| Crystal | Space group | Theory | Calculated band gap [eV] |
|---|---|---|---|
| NaLiNb$_2$Br$_{12}$ | #7 | PBE+D3(BJ) | 1.45 |